First-principles data

According to PBE, rhombohedral RbCd4As3 in R-3m, no. 166 (remark: doubtful) has a near-Fermi-level density of states (DOS, window half-width ≈ 0.2 eV) of 0.034 states/eV per atom.
At the MS2 level, trigonal SrZn2Sb2 in P-3m1, no. 164 shows a near-Fermi-level density of states (DOS, window half-width ≈ 0.2 eV) of 0.034 states/eV per atom.
At the PBE level, trigonal Cs2TiWCl6 in P-3m1, no. 164 shows an E_form of -1.31 eV per atom.
According to PET-OMAD-S (machine-learned potential), CsCl-type LaZn in Pm-3m (-3% biaxial strain in the (111) plane, other dimensions held) (remark: without LO-TO splitting) has a highest-frequency Γ mode without LO–TO splitting of 142 cm⁻¹.
According to PBE, In2Ga2AlSb5 in R3m (+1.5% biaxial strain in the (0001) plane) has a perpendicular strain ε_⊥ along the (0001) normal of -0.795 %.
According to SevenNet-l3i5 (machine-learned potential), tetragonal Mn3Co2Ni in P4/mmm, no. 123 has a lowest optical phonon frequency at Γ (imaginary shown as negative) of 38.74 cm⁻¹.
According to AM05, orthorhombic RuAg in Cmmm, no. 65 (at 6 GPa) (remark: doubtful) has a net magnetic moment μ of 0.00 Bohr magnetons per atom.
According to r2SCAN, orthorhombic Li4Cr3Ni3O12 in F222, no. 22 has a max. atomic spin moment m_s of 2.580 μ_B.